DFT results

Within HSE06 on r2SCAN geometries, an O atom (neighbours Ga at 1.90 Å (which has 4 O), Ga at 1.90 Å (4 O), Zn at 2.09 Å (4 O), Zn at 2.20 Å (5 O); 2.72 Å from the defect) at an O vacancy (charge +2; the missing O was bonded to 1 Ga and 3 Zn; nearest metals Zn at 2.1 Å, Zn at 2.6 Å, Zn at 2.7 Å, Ga at 2.9 Å and In at 3.5 Å) in InGaZnO4 (amorphous) (remark: such values missed their lab check; a learned potential made the glass) is found to have a C_Q(¹⁷O) of 3.85 MHz and a quadrupole asymmetry parameter η of 0.25.
The reaction O-H* + RuO4 → O-RuO3(OH)* at a full inhibitor layer of HCOOH (bound by HCOOH + OH* → CHO2* + H2O; 4.1 per nm²), less one molecule per cell, on amorphous SiO2 with 4.1×10¹⁴ OH/cm² (1.45 nm² surface unit cell, gas-phase pressure of 10 Pa) was studied in transition-state theory on r2SCAN+rVV10 (remark: not checked against measurements; one patch of a glass that a learned potential made; the slab has a lower form; with estimated vibrations), where its log10(A / s⁻¹) for the reaction from the adsorbed state at 250 °C equals 11.2 and its decadic logarithm of the rate coefficient in s⁻¹ for reaction out of the adsorbed state at 250 °C equals -3.4.
Within transition-state theory on optB88-vdW//r2SCAN+rVV10, the reaction C5H13O2Si* + H2 → C5H14O2Si + H* at a full inhibitor layer of trimethoxy(propyl)silane (bound by Si(nPr)(OMe)3 + H* → SiC5H13O2* + CH4O; 2.5 per nm²) on amorphous HfO2 with 6.7×10¹⁴ OH/cm² (1.19 nm² surface unit cell, gas-phase pressure of 10 Pa) (remark: r2SCAN+rVV10 missed its lab check on layers' densities and losses; a higher saddle may lie on the way; one patch of a glass that a learned potential made; the loss may only thin the layer; the reference surface relaxed to a lower form) is found to have a log10 of the net turnover frequency in s⁻¹ at 150 °C, neglecting competing reactions of -23.1, a log10 of the net turnover frequency in s⁻¹ at 250 °C, neglecting competing reactions of -18.4, a log10 of the net turnover frequency in s⁻¹ at 350 °C, neglecting competing reactions of -15.2 and a log10 of the net turnover frequency in s⁻¹ at 450 °C, neglecting competing reactions of -12.8.